Simulation summary

We ran r2SCAN+rVV10 on the reaction [C2H3O2]* + AlMe2(OiPr) → Me* + [C2H3O2]AlMe(OiPr) (AlMe2(OiPr) = isopropoxodimethylaluminium) at a full inhibitor layer of acetic acid (bound by AcOH + OH* → C2H3O2* + H2O; 3.4 per nm²) on a-SiO2 (4.1 OH/nm²) (surface cell area 1.45 nm²) (remark: an unconfirmed saddle; one patch of a glass that a learned potential made; the slab has a lower form) and found that its reacting Al-O distance at the transition state is 2.96 Å, its reacting C-Si distance at the transition state is 2.55 Å, its reacting Al-C distance at the transition state is 2.00 Å and its reacting O-Si distance at the transition state is 1.74 Å.